Calculated properties

r2SCAN+U+rVV10 gives VMgI6 (R-3m, No. 166) a mean atomic volume of 51.4 Å³ per atom.
r2SCAN+rVV10 gives C24H16HgMn2N4S6Sb2 (P-1, No. 2) an effective hole mass 5° away from the [110] direction of 17 m_0.
r2SCAN+rVV10 shifted to the HSE06 gap predicts that C20H19NO4S (P1, No. 1) has a long-wavelength refractive index of 1.74, an optical permittivity ε_opt of 3.02, a refractive index n (λ = 589 nm) of 1.78, an optical birefringence (λ → ∞) of 0.230, a birefringence (λ = 589 nm) of 0.255 and an Abbe coefficient of 26.
r²SCAN predicts that SnZnAg6 (Amm2, No. 38) has an interband imaginary permittivity ε″ at 3 eV of 5.3 and an interband imaginary permittivity ε″ at 5 eV of 3.4.
r2SCAN+U gives PuNaK2F8 (I4/mmm, No. 139) a magnetization M of 0.25 μB/atom.
r²SCAN gives CuNa4PoO6 (C2/c, No. 15) an electron effective mass m_e* at 6° to [101] of 0.56 m_0, an electron m* at 23° relative to the a axis of 0.85 m_0 and a m_e* along b of 0.92 m_0.
r²SCAN gives Al3CuTi3Ge2 (P-62m, No. 189) a rigidity modulus of 72.3 GPa, a modulus of elasticity of 183 GPa, a Poisson's ratio of 0.27, a density of 5.27 g/cm³, a hydrostatic bulk modulus of 131 GPa and a universal anisotropic index of 0.21.
r2SCAN+rVV10 shifted to the HSE06 gap gives BeN2H6F2 (P2_1/c, No. 14) a long-wavelength refractive index of 1.45, an optical permittivity ε_opt of 2.10, a refractive index n (λ = 589 nm) of 1.46, an optical birefringence (λ → ∞) of 0.018, a birefringence (λ = 589 nm) of 0.018 and an Abbe coefficient of 100.